Simulation summary

According to HISS, SnAu₄ [#87] has a density of states N(E) averaged over approximately EF ± 0.4 eV of 0.230 states/eV per atom. At the DFT (LDA) level, AsSeCl [#11] shows a CBM effective mass of 0.56 m₀.